Task: estimate the optB88-vdW//r2SCAN+rVV10 result for the reaction [C2H6N]* + HfCp(OMe)3 → OMe* + [C2H6N]Hf(C5H5)(OMe)2 (HfCp(OMe)3 = (cyclopentadienyl)trimethoxohafnium) at a full inhibitor layer of bis(dimethylamino)dimethylsilane (bound by SiMe2(NMe2)2 → SiC4H12N* + C2H6N*; 1.3 per nm²) on bare W(110) surface (surface cell area 1.48 nm²) (remark: not checked against measurements; a structure isn't fully relaxed; from a constrained structure, not a true saddle).
Answer: ETS relative to the separated reactants 1.00 eV and barrier height measured from the adsorbed state 1.79 eV

Task: estimate the HSE06-D3(BJ)//r2SCAN+rVV10 result for the reaction [C2H3O2]* + Hf(NMe2)4 → NMe2* + [C2H3O2]Hf(NMe2)3* (Hf(NMe2)4 = tetrakis(dimethylamido)hafnium) at a full inhibitor layer of acetic acid (bound by AcOH + OH* → C2H3O2* + H2O; 5.4 per nm²), less one molecule per cell, on amorphous Al₂O₃ with 7.2 OH per 100 Å² of surface (surface cell area 1.11 nm²) (remark: not checked against measurements; one patch of a glass that a learned potential made; the reference layer relaxed to a lower form; the slab has a lower form).
Answer: ETS relative to the separated reactants 0.84 eV and barrier height measured from the adsorbed state 1.85 eV

Q: What does optB88-vdW//r2SCAN+rVV10 give for the reaction O-H* + Ru(EtCp)2 → O-Ru(EtCp)* + EtCpH (Ru(EtCp)2 = bis(ethylcyclopentadienyl)ruthenium) at a full inhibitor layer of (dimethylamino)trimethylsilane (bound by SiMe3(NMe2) + H* → SiC3H9* + C2H7N; 2.8 per nm²), less one molecule per cell, on amorphous SiO₂ with 4.1 OH per 100 Å² of surface (surface cell area 1.45 nm²) (remark: not checked against measurements; one patch of a glass that a learned potential made; the slab has a lower form)?
A: The ETS relative to the separated reactants is 1.37 eV, the barrier height measured from the adsorbed state is 2.40 eV, the ΔE_rxn (separated reactants → adsorbed products) is 0.29 eV and the ΔEr for non-interacting reactants going to non-interacting products is 1.74 eV.

Task: estimate the rev-vdW-DF2//r2SCAN+rVV10 result for the reaction [C6H4S]H* + RuO4 → [C6H4S]ORuO2(OH)* at a full inhibitor layer of benzenethiol (bound by PhSH + NH2* → C6H5S* + NH3; 3.4 per nm²) on amorphous Si3N4 with 4.3 NH2 and 4.3 NH per nm² (1.16 nm² cell) (remark: not checked against measurements; its edge-sharing tetrahedra may be unusually reactive; one patch of a glass that a learned potential made; the slab has a lower form).
Answer: ETS relative to the separated reactants 0.40 eV, barrier height measured from the adsorbed state 0.70 eV and ΔE_rxn (separated reactants → adsorbed products) -1.19 eV

Q: What does r2SCAN+rVV10 give for the reaction [C7H5O]* + HfCl4 → Cl* + [C7H5O]HfCl3* at a full inhibitor layer of benzaldehyde (bound by benzaldehyde → C7H5O* + ½ H2; 2.5 per nm²) on bare Ru(0001) (1.57 nm² cell) (remark: not checked against measurements; an unconfirmed saddle)?
A: The ETS relative to the separated reactants is -0.25 eV and the barrier height measured from the adsorbed state is 1.06 eV.

Q: What does rev-vdW-DF2//r2SCAN+rVV10 give for the reaction O-H* + HfCp2Me2 → O-Hf(C5H5)2Me* + CH4 (HfCp2Me2 = bis(cyclopentadienyl)dimethylhafnium) at a full inhibitor layer of acetic acid (bound by AcOH + OH* → C2H3O2* + H2O; 6.7 per nm²), less one molecule per cell, on amorphous HfO₂ with 6.7 OH per 100 Å² of surface (surface cell area 1.19 nm²) (remark: not checked against measurements; a surface atom is drawn up, over an unknown barrier; an unconfirmed saddle; one patch of a glass that a learned potential made)?
A: The ETS relative to the separated reactants is 0.77 eV, the barrier height measured from the adsorbed state is 1.40 eV and the transition-state energy difference between the inhibited and uninhibited surfaces (inhibited − uninhibited, each at its best site) is 1.04 eV.

Task: estimate the rev-vdW-DF2//r2SCAN+rVV10 result for the reaction GaMe3 → GaMe2* + Me* (GaMe3 = trimethylgallium) at a full inhibitor layer of butanethiol (bound by BuSH → C4H9S* + ½ H2; 5.9 per nm²) on bare Mo(110) surface (surface cell area 1.54 nm²) (remark: not checked against measurements; a higher saddle may lie on the way; the inhibitors move aside, over an unknown barrier; the top may be a constrained point on the way into the layer).
Answer: ETS relative to the separated reactants 2.13 eV

Q: What does optB88-vdW//r2SCAN+rVV10 give for the reaction HfCp(NMe2)3 → C11H22HfN3* + H* (by C-H scission; HfCp(NMe2)3 = (cyclopentadienyl)tris(dimethylamido)hafnium) at a full inhibitor layer of trichloro(propyl)silane (bound by Si(nPr)Cl3 → SiC3H7Cl2* + Cl*; 2.0 per nm²), less one molecule per cell, on bare Cu(111) (1.48 nm² cell) (remark: not checked against measurements; an unconfirmed saddle; the inhibitors move aside, over an unknown barrier)?
A: The ETS relative to the separated reactants is -0.99 eV, the barrier height measured from the adsorbed state is 0.70 eV and the transition-state energy difference between the inhibited and uninhibited surfaces (inhibited − uninhibited, each at its best site) is -0.45 eV.

Task: estimate the rev-vdW-DF2//r2SCAN+rVV10 result for the reaction Mo(PhEt)2 → C16H19Mo* + H* (by C-H scission, on the surface's metal atoms; Mo(PhEt)2 = bis(ethylbenzene)molybdenum) at a full inhibitor layer of bis(dimethylamino)dimethylsilane (bound by SiMe2(NMe2)2 → SiC4H12N* + C2H6N*; 1.1 per nm²), less one molecule per cell, on bare TiN(100) (1.78 nm² cell) (remark: not checked against measurements; a structure isn't fully relaxed; from a constrained structure, not a true saddle).
Answer: ETS relative to the separated reactants 0.31 eV and transition-state energy difference between the inhibited and uninhibited surfaces (inhibited − uninhibited, each at its best site) 0.13 eV